SrTaRuAs$_2$ (space group No. 119); r²SCAN; Ta 5d electron count per atom (filled states): 4.0; barycentre of the filled part of the Ta 5d band referenced to the Fermi energy: -3.17 eV; Ru 4d electron count per atom (filled states): 7.4; barycentre of the filled part of the Ru 4d band referenced to the Fermi energy: -2.68 eV; As 4s electron count per atom (filled states): 1.6; barycentre of the filled part of the As 4s band referenced to the Fermi energy: -11.93 eV